DFT results

MACE-MPA-0 (machine-learned potential) predicts that Cs₄BiNbCl₁₂ in R3̄m, No. 166 (remark: doubtful: it relaxed to a cell whose proportions differ from the given one's by over 8%) has a volume of 39.6 Å³/atom.

PBE predicts that InGaAl₂O₆ in Cm, No. 8 has a volume of 11.2 Å³/atom.